DFT results

At the rMGGAC level, InGa$_2$AlP$_4$ (space group #6) shows a calculated band gap of 2.01 eV.
According to PBEsol, Nb$_3$CrC$_4$ (space group #221) has a magnetization M of 0.26 μ_B/atom.
At the r²SCAN level, Si$_3$Ge$_2$Sn (space group #119) (ε_[001] = +1.2%, uniaxial) shows an E(ε) − E(0) of 1.025 meV/atom and a uniaxial stress σ (positive in tension) of 1.269 GPa.
At the PBEsol level, GdNi$_2$B$_2$C (space group #139) shows a density of states within about 0.2 eV of the Fermi energy of 0.468 states/eV per atom, a spin polarization near the Fermi level of -9.27 % and a maximum local spin moment of 6.819 μB.
At the BEEF-vdW level, TiNbMoCo (space group #216) shows a density of states within about 0.2 eV of the Fermi energy of 0.559 states/eV per atom, a spin polarization near the Fermi level of 41.12 % and a maximum local spin moment of 0.476 μB.
According to rVV10, AlAsSnSe (space group #156) has an elastic stiffness coefficient c$_{44}$ of 12.75 GPa and a Voigt-Reuss-Hill Poisson ratio ν$_{VRH}$ of 0.261.
At the HSE06 level, Ti$_5$In (space group #189) (+1% (0001) biaxial strain, out-of-plane dimension fixed) shows a density of states within about 0.2 eV of the Fermi energy of 0.570 states/eV per atom, an E(ε) − E(0) of 3.284 meV/atom and an average in-plane normal stress (+ tensile, − compressive) of 2.882 GPa.
At the r²SCAN level, Be$_2$Sn$_2$P$_3$As (space group #5) ((001) plane strained biaxially by -1.2%) shows a frequency of the lowest Γ-point optical mode (negative values denote imaginary frequencies) of 98.32 1/cm.
According to DD-PBE0, Rb5AgO2Te (space group P4/mmm) has a calculated band gap of 3.59 eV.
At the r²SCAN level, Sc$_4$Cu$_4$O$_4$SSe$_3$ (space group #99) shows a cell volume per atom of 14.5 Å³/atom.
At the HSE06 level, Ag$_2$TiSe$_3$ (space group #44) shows a calculated E$_g$ (direct) of 1.951 eV.
According to PBEsol, BaZn (space group #221) has a density of states within about 0.2 eV of the Fermi energy of 0.757 states/eV per atom, an average band velocity magnitude at E$_F$ of 6.283 10⁵ m/s, a polarization-averaged intraband plasma energy of 5.107 eV and a direction-averaged ρλ of 12.82 10⁻¹⁶ Ω m².